## GaN, Be_{Ga}-V_{Ga} pair, charge -2, spin 1, about C1 symmetry, nucleus: Ga with 4 N at 1.92 to 1.97 Å, 1.92 Å from the atom with the most spin
DD-PBE0 on HSE06 geometries results
remark: the sign means little, as η is near 1
quadrupole coupling eQVzz/h of ⁶⁹Ga: -13.9 MHz

## Sb-substituted 2H-MoTe2 (P63/mmc, 2.08% of Te replaced, N_Sb = 5.4×10²⁰ cm⁻³), layered bulk crystal, periodic neutral dopants, pristine r2SCAN+rVV10 cell, no SOC
LAK on r2SCAN+rVV10 geometries results
remark: not checked against measurements; the sampled k-points may miss some valleys
Fermi level below the valence band edge (undoped host with as many holes in jellium): 0.121 eV

## α-quartz SiO2(10-10) with 7.6 vicinal silanol groups per nm², reaction O-H* + InMe3 → O-InMe2* + CH4 (first ligand exchange), 1.31 nm² surface cell
RPBE//r2SCAN+rVV10 results
remark: r2SCAN+rVV10 missed its lab check on barriers
activation barrier (from the adsorbed state): 0.42 eV
transition-state energy (relative to the separated reactants): 0.61 eV
reverse barrier (from the adsorbed products): 1.77 eV
overall barrier (largest rise from any state to a later one, desorption included): 0.61 eV

## Cr(CO)6 adsorbed on bare monoclinic HfO2(-111), coverage 0.76 per nm², intact
r2SCAN+rVV10 results
net Bader charge on the adsorbate: -0.21 e
vacuum level shift on adsorption: 0.42 eV

## zircon-type HfSiO4, Cu_{Hf}, μ_tot(q = +1) = 4 μB, μ_tot(q = 0) = 3 μB
HSE06 results
remark: the same atoms are lower as another defect; the spin is unsure; from an extrapolated curve; such values missed their lab check
relaxation energy (charge +1, from the geometry of charge 0): 1.17 eV
Huang Rhys factor (charge +1, from the geometry of charge 0): 34

## bare GaAs(001)-c(4×4)α, reaction H2O(g) → OH* + H* (dissociative adsorption; OH goes to the Ga atom and H to the As atom) at the two atoms of one dimer (bare Ga and bare As), at the center dimer of a dimer block, 1.28 nm² supercell
rev-vdW-DF2//r2SCAN+rVV10 results
remark: not checked against measurements
adsorption energy before reaction (negative if bound): -0.55 eV
reaction energy (from the separated reactants to the product): -0.12 eV

## Al(dmap)Cl2 adsorbed on Al/Cu-terminated θ-CuAl2(101), dmap: 1-dimethylamino-2-propoxide
optB88-vdW//rev-vdW-DF2 results
remark: the same calculation in rev-vdW-DF2 missed its lab check on binding energies
harmonic free energy of adsorption at 10 Pa (200 °C): -0.37 eV
harmonic free energy of adsorption at 10 Pa (300 °C): -0.09 eV
harmonic free energy of adsorption at 10 Pa (400 °C): 0.19 eV

## Rh(CH2CHCH2)3 adsorbed on Rh(211) already carrying 7.9 NH adsorbates per square nanometre, surface cell area 1.78 nm²
rev-vdW-DF2 results
remark: an adsorbed state may be short-lived
shortest bond from adsorbate Rh to surface Rh: 2.60 Å
shortest bond from adsorbate C to surface Rh: 2.07 Å
longest Rh-C bond length within the adsorbate: 2.19 Å
longest C-C bond length within the adsorbate: 1.48 Å